Within DFT (r2SCAN), the yttrium scandium gallium nitride YSc4GaN6 [Cm, No. 8] (at the lattice parameters of YSc4InN6) is found to have a CBM effective mass of 0.34 m_e.